Computed values

ordered SnPbS0.5SeTe0.5 [Pmm2] was studied in HSE (remark: doubtful: the cell and its end members may not have kept one structure), where its energy of mixing from Pb4SSe2Te and Sn4SSe2Te in the Pmm2 structure equals 2.797 meV/atom.